Calculated properties

Task: estimate the r2SCAN with semicore states result for an O atom (bonded to 1 In, 1 Ga and 1 Zn at 1.83 to 2.05 Å) in a-InGaZnO4 obtained at a quenching rate of 3 K ps⁻¹ (quenched, defect-free, sample ID 3) (remark: such values missed their lab check; a learned potential made the glass).
Answer: oxygen-17 quadrupolar coupling C_Q 5.90 MHz